When Hg3Se2Cl2 (#199) is calculated with r²SCAN+rVV10 and r²SCAN, the dominant Raman mode frequency is 181 cm^-1, the percent area of the most intense Raman band is 31, the Raman efficiency (strongest line) is 1700 ×10⁻⁹ per cm per sr, the Raman efficiency (total) is 5600 ×10⁻⁹ per cm per sr and the average high-frequency dielectric constant ε_∞ is 5.53. When HfV2F8 (#12) (at 300 K) is calculated with r²SCAN+U, the frequency ω at which the normalized cumulative κ_L of 100 nm grains reaches 50% is 61 cm^-1 and the frequency ω at which the normalized cumulative κ_L of 100 nm grains reaches 90% is 209 cm^-1. When Sr2ZnAs2 (#36) is calculated with r²SCAN+rVV10, the Sr a-axis RMS displacement at 298 K is 0.096 Å, the √⟨u_b²⟩ of Sr at 298 K is 0.105 Å, the rms displacement of Sr along c at 298 K is 0.109 Å, the Zn a-axis RMS displacement at 298 K is 0.094 Å, the √⟨u_b²⟩ of Zn at 298 K is 0.121 Å and the rms displacement of Zn along c at 298 K is 0.130 Å. We ran HSE06 + SOC on holes in Sr2SnTe3 (Immm) and found that its thermopower at room temperature for a doping level of 1e+18 cm⁻³ is 628 μV K⁻¹, its thermopower at room temperature for a doping level of 1e+19 cm⁻³ is 430 μV K⁻¹, its thermopower at room temperature for a doping level of 1e+20 cm⁻³ is 236 μV K⁻¹ and its thermopower at room temperature for a doping level of 1e+21 cm⁻³ is 40 μV K⁻¹.